compound	space group	case	method	remark	result
ordered Zn<sub>2</sub>Ge<sub>0.125</sub>Si<sub>0.875</sub>O<sub>4</sub> (22-1) surface	Cm, No. 8	-	DFT-r2SCAN	-	surface formation energy 0.9 J/m^2
sulvanite-type Cu<sub>3</sub>TaTe<sub>4</sub>	-	V<sub>Cu</sub><sup>0</sup>, Cu-rich regime	DFT-r2SCAN	-	defect formation energy 0.9 eV
ordered AgAlSe<sub>0.5</sub>S<sub>1.5</sub>	C2, No. 5	-	r2SCANh	-	theoretical band gap 3.0 eV
Tm3Cu3Bi4	I-43d	-	DFT-HSE06	4f levels left out	theoretical band gap 0.7 eV